First-principles data

transition-state theory on r2SCAN+rVV10 predicts that HfCl4 adsorbed on a full inhibitor layer of acetic acid (bound by AcOH → C2H3O2* + H*; 3.2 per nm²) on bare C54-TiSi2(001) slab (1.57 nm² cell) (remark: not checked against measurements; the slab has a lower form; with estimated vibrations) has an Arrhenius Ea for molecular desorption at 250 °C of 1.57 eV, a log10 of the frequency factor for molecular desorption in s⁻¹ at 250 °C of 17.6, a 150 °C rate constant for desorption as the intact molecule, as log10(k/s⁻¹) of -1.1, a 250 °C rate constant for desorption as the intact molecule, as log10(k/s⁻¹) of 2.5 and a 350 °C rate constant for desorption as the intact molecule, as log10(k/s⁻¹) of 4.9. transition-state theory on rev-vdW-DF2//r2SCAN+rVV10 predicts that bis(cyclopentadienyl)dimethylhafnium adsorbed on a full inhibitor layer of bis(dimethylamino)dimethylsilane (bound by SiMe2(NMe2)2 → SiC4H12N* + C2H6N*; 1.3 per nm²) on bare (110) face of tungsten (1.48 nm² cell) (remark: not checked against measurements; with estimated vibrations) has an Arrhenius Ea for molecular desorption at 250 °C of 0.52 eV, a 150 °C rate constant for desorption as the intact molecule, as log10(k/s⁻¹) of 11.6 and a 250 °C rate constant for desorption as the intact molecule, as log10(k/s⁻¹) of 12.8. transition-state theory on rev-vdW-DF2//r2SCAN+rVV10 predicts that aniline adsorbed on non-crystalline Al2O3 with 7.2 surface OH groups per square nanometer (1.11 nm² cell) (remark: not checked against measurements; one patch of a glass that a learned potential made; the slab has a lower form) has an Arrhenius Ea for molecular desorption at 250 °C of 1.19 eV, a 150 °C rate constant for desorption as the intact molecule, as log10(k/s⁻¹) of 3.9, a 250 °C rate constant for desorption as the intact molecule, as log10(k/s⁻¹) of 6.6, a 350 °C rate constant for desorption as the intact molecule, as log10(k/s⁻¹) of 8.4 and a 450 °C rate constant for desorption as the intact molecule, as log10(k/s⁻¹) of 9.7. transition-state theory on r2SCAN+rVV10 predicts that PCl3 adsorbed on methylated amorphous SiO2 (a model of SiOCH), with 2.8 Si-CH3 and 1.4 OH per nm² (1.45 nm² cell) (remark: not checked against measurements; one patch of a glass that a learned potential made; the slab may have a lower form) has an Arrhenius Ea for molecular desorption at 250 °C of 0.39 eV, a log10 of the frequency factor for molecular desorption in s⁻¹ at 250 °C of 16.1, a 150 °C rate constant for desorption as the intact molecule, as log10(k/s⁻¹) of 11.4, a 250 °C rate constant for desorption as the intact molecule, as log10(k/s⁻¹) of 12.3 and a 350 °C rate constant for desorption as the intact molecule, as log10(k/s⁻¹) of 12.9. transition-state theory on rev-vdW-DF2//r2SCAN+rVV10 gives HfCl4 adsorbed on a full inhibitor layer of methanesulfonic acid (bound by MeSO3H → CH3SO3* + ½ H2; 5.7 per nm²), less one molecule per cell, on bare Ru(0001) (1.57 nm² cell) (remark: not checked against measurements; a better pose may have been missed; the inhibitors move aside, over an unknown barrier; with estimated vibrations) an Arrhenius Ea for molecular desorption at 250 °C of 1.25 eV, a 150 °C rate constant for desorption as the intact molecule, as log10(k/s⁻¹) of 2.1, a 250 °C rate constant for desorption as the intact molecule, as log10(k/s⁻¹) of 5.0 and a 350 °C rate constant for desorption as the intact molecule, as log10(k/s⁻¹) of 6.9. transition-state theory on r2SCAN+rVV10 gives RuO4 adsorbed on a full inhibitor layer of pyridine (bound by pyridine → C5H4N* + ½ H2; 4.7 per nm²) on bare (111) face of copper (1.48 nm² cell) (remark: not checked against measurements; the inhibitors move aside, over an unknown barrier; with estimated vibrations) an Arrhenius Ea for molecular desorption at 250 °C of 2.70 eV, a log10 of the frequency factor for molecular desorption in s⁻¹ at 250 °C of 17.0, a 150 °C rate constant for desorption as the intact molecule, as log10(k/s⁻¹) of -15.1, a 250 °C rate constant for desorption as the intact molecule, as log10(k/s⁻¹) of -9.0 and a 350 °C rate constant for desorption as the intact molecule, as log10(k/s⁻¹) of -4.8. transition-state theory on r2SCAN+rVV10 predicts that dichlorobis(cyclopentadienyl)hafnium adsorbed on a full inhibitor layer of acetic acid (bound by AcOH + OH* → C2H3O2* + H2O; 6.7 per nm²), less one molecule per cell, on non-crystalline HfO2 with 6.7 surface OH groups per square nanometer (1.19 nm² cell) (remark: not checked against measurements; a better pose may have been missed; one patch of a glass that a learned potential made; with estimated vibrations) has an Arrhenius Ea for molecular desorption at 250 °C of 0.65 eV, a log10 of the frequency factor for molecular desorption in s⁻¹ at 250 °C of 17.6, a 150 °C rate constant for desorption as the intact molecule, as log10(k/s⁻¹) of 9.9, a 250 °C rate constant for desorption as the intact molecule, as log10(k/s⁻¹) of 11.4 and a 350 °C rate constant for desorption as the intact molecule, as log10(k/s⁻¹) of 12.4. transition-state theory on HSE06-D3(BJ)//r2SCAN+rVV10 gives tetrakis(dimethylamido)titanium adsorbed on a full inhibitor layer of acetylacetone (enol) (bound by Hacac + NH2* → C5H7O2* + NH3; 3.4 per nm²) on a-Si3N4 surface bearing 4.3 NH2 groups and 4.3 NH groups per nm² (1.16 nm² cell) (remark: not checked against measurements; one patch of a glass that a learned potential made; the slab has a lower form; with estimated vibrations) an Arrhenius Ea for molecular desorption at 250 °C of 0.64 eV, a 150 °C rate constant for desorption as the intact molecule, as log10(k/s⁻¹) of 11.2 and a 250 °C rate constant for desorption as the intact molecule, as log10(k/s⁻¹) of 12.7. transition-state theory on r2SCAN+rVV10 gives butyltrihydroxysilane adsorbed on bare TiN(100) slab (1.16 nm² cell) (remark: not checked against measurements) an Arrhenius Ea for molecular desorption at 250 °C of 2.07 eV, a log10 of the frequency factor for molecular desorption in s⁻¹ at 250 °C of 21.5, a 150 °C rate constant for desorption as the intact molecule, as log10(k/s⁻¹) of -3.1, a 250 °C rate constant for desorption as the intact molecule, as log10(k/s⁻¹) of 1.6, a 350 °C rate constant for desorption as the intact molecule, as log10(k/s⁻¹) of 4.8 and a 450 °C rate constant for desorption as the intact molecule, as log10(k/s⁻¹) of 7.1. transition-state theory on rev-vdW-DF2//r2SCAN+rVV10 predicts that MoCl5 adsorbed on a full inhibitor layer of butanethiol (bound by BuSH + OH* → C4H9S* + H2O; 4.1 per nm²), less one molecule per cell, on a-MoO3 with 4.1 OH/nm² (Mo native oxide model) (1.46 nm² cell) (remark: not checked against measurements; one patch of a glass that a learned potential made; with estimated vibrations) has an Arrhenius Ea for molecular desorption at 400 °C of 0.70 eV, a 250 °C rate constant for desorption as the intact molecule, as log10(k/s⁻¹) of 11.0 and a 400 °C rate constant for desorption as the intact molecule, as log10(k/s⁻¹) of 12.5. transition-state theory on optB88-vdW//r2SCAN+rVV10 gives (2,4-dimethylpentadienyl)(ethylcyclopentadienyl)ruthenium adsorbed on AlN(0001) fully covered by NH2 and NH3 in a 3:1 ratio, one per top Al site (1.00 nm² cell) (remark: not checked against measurements; crowded by its periodic images; the polar slab has an unscreened field) an Arrhenius Ea for molecular desorption at 250 °C of 0.87 eV, a 150 °C rate constant for desorption as the intact molecule, as log10(k/s⁻¹) of 7.3, a 250 °C rate constant for desorption as the intact molecule, as log10(k/s⁻¹) of 9.3, a 350 °C rate constant for desorption as the intact molecule, as log10(k/s⁻¹) of 10.7 and a 450 °C rate constant for desorption as the intact molecule, as log10(k/s⁻¹) of 11.6. transition-state theory on rev-vdW-DF2//r2SCAN+rVV10 gives trimethylaluminium adsorbed on bare (0001) face of cobalt (0.84 nm² cell) (remark: this method missed its lab check on desorption; a lower, reacted state exists; the adsorbed molecule has a nearly broken bond) an Arrhenius Ea for molecular desorption at 250 °C of 1.30 eV, a 150 °C rate constant for desorption as the intact molecule, as log10(k/s⁻¹) of 2.4, a 250 °C rate constant for desorption as the intact molecule, as log10(k/s⁻¹) of 5.4, a 350 °C rate constant for desorption as the intact molecule, as log10(k/s⁻¹) of 7.4 and a 450 °C rate constant for desorption as the intact molecule, as log10(k/s⁻¹) of 8.8.